Computed values

Mo2CrC2 in R-3m, No. 166 (at the lattice parameters of VMo2C2) was studied in r2SCAN, where its density of states within about 0.2 eV of the Fermi level equals 0.544 states/eV per atom, its spin polarisation near the Fermi level equals -0.88 % and its largest spin moment on one atom equals 2.072 μB.
Within HISS, UAsTe in P4/nmm (+1.5% biaxial strain in the (001) plane) is found to have a density of states within about 0.2 eV of the Fermi level of 0.233 states/eV per atom, a spin polarisation near the Fermi level of 18.22 %, a largest spin moment on one atom of 2.004 μB, an energy relative to the unstrained cell of 4.647 meV/atom and a mean in-plane stress, positive in tension of 1.998 GPa. In experiments on unstrained UAsTe (UGeTe type, I4/mmm), the ordered moment is 1.6 μB (for U).
Within OFR2, Mn2LaBaS5 in P4/mmm, No. 123 (ε_biax = +0.75% in the (001) plane) is found to have a density of states within about 0.2 eV of the Fermi level of 0.209 states/eV per atom, a spin polarisation near the Fermi level of 47.71 % and a largest spin moment on one atom of 3.908 μB.
Within r2SCAN, Ag6Pt in I4/mmm, No. 139 (at the lattice parameters of NiAg6) is found to have a density of states within about 0.2 eV of the Fermi level of 0.285 states/eV per atom.
Within r²SCAN+SOC, InZr4Sc in Cmmm, No. 65 is found to have a density of states within about 0.2 eV of the Fermi level of 1.060 states/eV per atom.
Co2Cu7 in P-31m was studied in BLYP, where its density of states within about 0.2 eV of the Fermi level equals 0.531 states/eV per atom, its spin polarisation near the Fermi level equals -35.60 % and its largest spin moment on one atom equals 1.464 μB.
Ti5Si in Cmmm (at 5 GPa) was studied in LDA, where its density of states within about 0.2 eV of the Fermi level equals 1.216 states/eV per atom.
Within PBEsol, NiGe in C2/m, No. 12 (ε_biax = +1.5% in the (001) plane) is found to have a density of states within about 0.2 eV of the Fermi level of 0.403 states/eV per atom, an energy relative to the unstrained cell of 4.657 meV/atom and a mean in-plane stress, positive in tension of 3.749 GPa.
Within HSE06, BaPbSe3 in I4/mcm is found to have a density of states within about 0.2 eV of the Fermi level of 0.044 states/eV per atom.
Within WC, WMo3 in P2/m is found to have a density of states within about 0.2 eV of the Fermi level of 0.594 states/eV per atom and a mean Fermi velocity of 7.038 10⁵ m/s.
Within PBEsol, TiNbMoAl2 in P-1 is found to have a density of states within about 0.2 eV of the Fermi level of 0.770 states/eV per atom.
ordered Ta0.1Nb0.9 in P4/mmm, No. 123 (ε_biax = +2% in the (001) plane) was studied in HSE06 (remark: doubtful: the k-mesh, or the interpolation on it, may be too coarse), where its density of states within about 0.2 eV of the Fermi level equals 1.226 states/eV per atom.
Ge2Ga2Te5 in P-3m1, No. 164 was studied in LDA, where its density of states within about 0.2 eV of the Fermi level equals 0.353 states/eV per atom.
Within r2SCAN, MoInNaF6 in P312, No. 149 (remark: doubtful: the cell isn't fully relaxed) is found to have a density of states within about 0.2 eV of the Fermi level of 0.598 states/eV per atom, a spin polarisation near the Fermi level of 100 % and a largest spin moment on one atom of 1.790 μB.
NiPd4Mg5 in P4/mmm, No. 123 was studied in rMGGAC (remark: doubtful), where its density of states within about 0.2 eV of the Fermi level equals 0.334 states/eV per atom.
ZrNi2Sn in P63/mmc (on the lattice of ZrNi2Ge) was studied in PBEsol, where its density of states within about 0.2 eV of the Fermi level equals 0.714 states/eV per atom.
Within PBEsol, CoPt2Mo in Cmcm, No. 63 is found to have a density of states within about 0.2 eV of the Fermi level of 1.051 states/eV per atom, a spin polarisation near the Fermi level of -30.60 % and a largest spin moment on one atom of 0.712 μB.
Within HSE06, Ge3Se in Cmcm, No. 63 is found to have a density of states within about 0.2 eV of the Fermi level of 0.368 states/eV per atom.
fcc Fe in Fm-3m, No. 225 (uniaxial [110] strain of -1.5%) was studied in AM05, where its density of states within about 0.2 eV of the Fermi level equals 1.123 states/eV per atom, its mean Fermi velocity equals 3.326 10⁵ m/s, its spin polarisation near the Fermi level equals -0.74 %, its largest spin moment on one atom equals 2.330 μB, its energy relative to the unstrained cell equals -35.20 meV/atom and its uniaxial stress, positive in tension equals 11.30 GPa. In experiments on unstrained Fe (γ (fcc), Fm-3m), the ordered moment is 0.7 μB (for Fe, approximate, metastable γ-Fe at low temperature).
FeSi-type AlPt was studied in HSE06, where its density of states within about 0.2 eV of the Fermi level equals 0.161 states/eV per atom.
Hf2CrRh in P4/mmm was studied in r2SCAN, where its density of states within about 0.2 eV of the Fermi level equals 0.517 states/eV per atom, its mean Fermi velocity equals 3.437 10⁵ m/s, its spin polarisation near the Fermi level equals -52.42 % and its largest spin moment on one atom equals 1.901 μB.
Within r2SCAN, TaHfSi3C5 in Cm, No. 8 (at the lattice parameters of TaTiSi3C5) is found to have a density of states within about 0.2 eV of the Fermi level of 0.183 states/eV per atom.
Within vdW-DF, Ag3Cd in P6_3/mmc, No. 194 (ε_biax = +0.75% in the (0001) plane) is found to have a density of states within about 0.2 eV of the Fermi level of 0.257 states/eV per atom.
Cr4TiC5 in R-3m was studied in r²SCAN+rVV10, where its density of states within about 0.2 eV of the Fermi level equals 0.312 states/eV per atom, its spin polarisation near the Fermi level equals 54.44 % and its largest spin moment on one atom equals 2.000 μB.